Calculated properties

At the HSE06 level, N on Si's site next to interstitial C in diamond cubic Si (space group Fd-3m) shows a complex binding energy for N_Si^{1+} + C_i^{0} → (N_Si-C_i)^{1+} (energy cost of separating the pair) of 3.30 eV, a complex binding energy for N_Si^{0} + C_i^{0} → (N_Si-C_i)^{0} (energy cost of separating the pair) of 3.33 eV and a complex binding energy for N_Si^{1-} + C_i^{0} → (N_Si-C_i)^{1-} (energy cost of separating the pair) of 3.28 eV.
According to HSE06, the (110) surface of MgCdZn2S4 (space group I-42m) (ending in MgCdS2 over Zn2S2, from the bulk band edges) has a valence band maximum below the vacuum level of 6.62 eV.
According to r²SCAN, a (0 0 1)-oriented surface of Ir5RhB4 (space group C2/m) (terminated by a half-occupied layer of Ir over Ir and B) has a surface energy γ of 2.70 J m-2.
At the HSE06 level, F at the O position in AgSnO5As (space group C2/c) (crystallographic site 4e, x/a = 0, y/b = 0.08, z/c = 0.25) shows a charge-state transition level (1+/0) referenced to the VBM of 2.25 eV and a charge-state transition level (1+/0) under the CBM of 0.04 eV.
At the r²SCAN level, a neutral vacant Ge site in Sr5Ge3 (space group I4/mcm) (8h site at (0.39, 0.89, 0), Ge-rich conditions) shows an E_form of 1.90 eV.
At the r2SCAN+rVV10 with HSE06 band edges level, N at the Se position in BaB2Se4 (space group Cc) (at (0.31, 0.05, 0.79), Wyckoff 4a) (remark: further charges may be stable) shows a charge-state transition level (0/1−) referenced to the VBM of 0.95 eV and a charge-state transition level (0/1−) under the CBM of 1.98 eV.
According to DD-RSH-CAM, an In interstitial in brownmillerite In2Sr2O5 (remark: further charges may be stable) has a charge-state transition level (3+/1+) referenced to the VBM of 2.65 eV, a charge-state transition level (3+/1+) under the CBM of 0.91 eV, a charge-state transition level (1+/0) referenced to the VBM of 3.53 eV and a charge-state transition level (1+/0) under the CBM of 0.03 eV.
At the HSE06 level, a defect pair of a C interstitial and interstitial F in 4H-SiC (remark: another spin is within 0.1 eV) shows a spin magnetic moment in the -1 charge state of 0 μB.
According to HSE06, a vacant H site in CdC4N2H4Cl2 (space group C2/m) has a charge-state transition level (1+/0) referenced to the VBM of 2.85 eV, a charge-state transition level (1+/0) under the CBM of 1.00 eV, a charge-state transition level (0/1−) referenced to the VBM of 3.54 eV and a charge-state transition level (0/1−) under the CBM of 0.30 eV.
At the HSE06 level, antisite Ba on the Bi sublattice in Bi2BaO4 (space group C2/m) (4i site at (0.1, 0, 0.81)) shows a charge-state transition level (1+/0) referenced to the VBM of 1.10 eV, a charge-state transition level (1+/0) under the CBM of 2.62 eV, a charge-state transition level (0/1−) referenced to the VBM of 1.17 eV and a charge-state transition level (0/1−) under the CBM of 2.55 eV.
According to RPA+ on r2SCAN's orbitals, Br migration by the interstitial mechanism in BN (hexagonal, charge +1) (remark: this method missed its lab check) has an activation energy for migration in the (0 0 1) plane of 0.21 eV.
According to r²SCAN, a defect pair of Y at the La position and a vacant O site in A-La2O3 has a metastable charge-state transition level (0/1−) referenced to the VBM of 4.29 eV and a metastable charge-state transition level (1−/2−) referenced to the VBM of 4.31 eV.